Computed values

Q: What does DFT-r2SCAN give for the Fe₅Pt₄Pd(101) surface in P4/mmm (10.6 Å film)?
A: The γ_surf is 2.1 J/m².